Simulation summary

monoclinic F₅Mn₃O (C2/m) | r2SCAN+U (remark: without scattering by spins) | lattice thermal conductivity along a at 300 K by the Boltzmann equation in r2SCAN+U 5.23 W/(m K) | lattice thermal conductivity along b at 300 K by the Boltzmann equation in r2SCAN+U 4.46 W/(m K) | lattice thermal conductivity along c at 300 K by the Boltzmann equation in r2SCAN+U 4.36 W/(m K) | lattice thermal conductivity in its best direction at 300 K by the Boltzmann equation in r2SCAN+U 6.10 W/(m K) | mean lattice thermal conductivity with one isotope of each element at 300 K by the Boltzmann equation in r2SCAN+U 4.90 W/(m K)
monoclinic Ca₂MnO₆Sb (P2₁/m) | r2SCAN+U (remark: without scattering by spins) | lattice thermal conductivity along a at 300 K by the Boltzmann equation in r2SCAN+U 4.45 W/(m K) | lattice thermal conductivity along b at 300 K by the Boltzmann equation in r2SCAN+U 5.58 W/(m K) | lattice thermal conductivity along c at 300 K by the Boltzmann equation in r2SCAN+U 4.39 W/(m K) | lattice thermal conductivity in its best direction at 300 K by the Boltzmann equation in r2SCAN+U 5.58 W/(m K) | mean lattice thermal conductivity with one isotope of each element at 300 K by the Boltzmann equation in r2SCAN+U 4.85 W/(m K)
orthorhombic As₂Ni₃O₈ (Cmce) | r2SCAN+U (remark: without scattering by spins) | lattice thermal conductivity along a at 300 K by the Boltzmann equation in r2SCAN+U 14.89 W/(m K) | lattice thermal conductivity along b at 300 K by the Boltzmann equation in r2SCAN+U 12.99 W/(m K) | lattice thermal conductivity along c at 300 K by the Boltzmann equation in r2SCAN+U 16.61 W/(m K) | lattice thermal conductivity in its best direction at 300 K by the Boltzmann equation in r2SCAN+U 16.61 W/(m K) | mean lattice thermal conductivity with one isotope of each element at 300 K by the Boltzmann equation in r2SCAN+U 14.97 W/(m K)
orthorhombic GdGe₂MnO₇ (Cmme) | r2SCAN+U (remark: without scattering by spins) | lattice thermal conductivity along a at 300 K by the Boltzmann equation in r2SCAN+U 6.34 W/(m K) | lattice thermal conductivity along b at 300 K by the Boltzmann equation in r2SCAN+U 6.42 W/(m K) | lattice thermal conductivity along c at 300 K by the Boltzmann equation in r2SCAN+U 8.66 W/(m K) | lattice thermal conductivity in its best direction at 300 K by the Boltzmann equation in r2SCAN+U 8.66 W/(m K) | mean lattice thermal conductivity with one isotope of each element at 300 K by the Boltzmann equation in r2SCAN+U 7.21 W/(m K)
layered LiCrO2 (R-3m) | r2SCAN+U (remark: without scattering by spins) | lattice thermal conductivity along a at 300 K by the Boltzmann equation in r2SCAN+U 20.25 W/(m K) | lattice thermal conductivity along b at 300 K by the Boltzmann equation in r2SCAN+U 20.25 W/(m K) | lattice thermal conductivity along c at 300 K by the Boltzmann equation in r2SCAN+U 5.29 W/(m K) | lattice thermal conductivity in its best direction at 300 K by the Boltzmann equation in r2SCAN+U 20.25 W/(m K) | mean lattice thermal conductivity with one isotope of each element at 300 K by the Boltzmann equation in r2SCAN+U 15.52 W/(m K)
triclinic CrO₇P₂Zn (P1̄) | r2SCAN+U (remark: without scattering by spins) | lattice thermal conductivity along a at 300 K by the Boltzmann equation in r2SCAN+U 2.71 W/(m K) | lattice thermal conductivity along b at 300 K by the Boltzmann equation in r2SCAN+U 3.35 W/(m K) | lattice thermal conductivity along c at 300 K by the Boltzmann equation in r2SCAN+U 2.23 W/(m K) | lattice thermal conductivity in its best direction at 300 K by the Boltzmann equation in r2SCAN+U 3.41 W/(m K) | mean lattice thermal conductivity with one isotope of each element at 300 K by the Boltzmann equation in r2SCAN+U 2.77 W/(m K)
α-Cu₃O₈V₂ (P1̄) | r2SCAN+U (remark: without scattering by spins) | lattice thermal conductivity along a at 300 K by the Boltzmann equation in r2SCAN+U 3.22 W/(m K) | lattice thermal conductivity along b at 300 K by the Boltzmann equation in r2SCAN+U 2.15 W/(m K) | lattice thermal conductivity along c at 300 K by the Boltzmann equation in r2SCAN+U 3.20 W/(m K) | lattice thermal conductivity in its best direction at 300 K by the Boltzmann equation in r2SCAN+U 4.08 W/(m K) | mean lattice thermal conductivity with one isotope of each element at 300 K by the Boltzmann equation in r2SCAN+U 2.85 W/(m K)
orthorhombic LiMnNiO₄ (Imma) | r2SCAN+U (remark: without scattering by spins) | lattice thermal conductivity along a at 300 K by the Boltzmann equation in r2SCAN+U 20.89 W/(m K) | lattice thermal conductivity along b at 300 K by the Boltzmann equation in r2SCAN+U 23.68 W/(m K) | lattice thermal conductivity along c at 300 K by the Boltzmann equation in r2SCAN+U 16.45 W/(m K) | lattice thermal conductivity in its best direction at 300 K by the Boltzmann equation in r2SCAN+U 23.68 W/(m K) | mean lattice thermal conductivity with one isotope of each element at 300 K by the Boltzmann equation in r2SCAN+U 20.78 W/(m K)